Calculations on a (110)-oriented Ir4CoAl5 surface (space group #123) (thickness t = 4.2 Å) with DFT (PBEsol) yield a surface energy γ of 2.43 J m-2.

Calculations on a neutral manganese antisite on the rhodium site (MnRh) in HfMnIrRh (space group #216) (32-atom host supercell, chemical potentials taken from the elemental phases) with DFT (PBEsol) yield a defect formation energy of 1.51 eV.

With r²SCAN+D4, we obtain for Ca4O3F2 (space group #12) a me* of 0.56 m_0.

With DFT (LDA), we obtain for the (100) surface of CsCuSe (space group Cmcm) (10.9 Å film) an IP of 2.49 eV.